- GaSb/In0.5625Al0.4375As on In0.5625Al0.4375As(001): HSE06+SOC conduction band offset ΔE$_c$ (positive if lower in the first layer) -0.462 eV, valence band offset ΔE$_v$ (positive if lower in the second layer) 1.09 eV, calculated energy gap of the first layer 0.661 eV, calculated energy gap of the second layer 1.29 eV
- AlAs$_{0.625}$Sb$_{0.375}$/GaAs$_{0.625}$Sb$_{0.375}$ heterojunction, pseudomorphic on InP(001): HSE06+SOC conduction band offset ΔE$_c$ (positive if lower in the first layer) -0.404 eV, valence band offset ΔE$_v$ (positive if lower in the second layer) -0.482 eV, calculated energy gap of the first layer 1.52 eV, calculated energy gap of the second layer 0.637 eV
- AlP$_{0.875}$Sb$_{0.125}$/Ge heterojunction, pseudomorphic on Ge(110): HSE06+SOC (remark: this method failed a lab check: barrier for electrons) conduction band offset ΔE$_c$ (positive if lower in the first layer) 0.241 eV
- In$_{0.6875}$Ga$_{0.3125}$As/Al$_{0.3125}$Ga$_{0.6875}$As$_{0.5}$Sb$_{0.5}$ heterojunction, pseudomorphic on InP(001): HSE06+SOC conduction band offset ΔE$_c$ (positive if lower in the first layer) 0.863 eV, valence band offset ΔE$_v$ (positive if lower in the second layer) -0.189 eV, calculated energy gap of the first layer 0.477 eV, calculated energy gap of the second layer 1.15 eV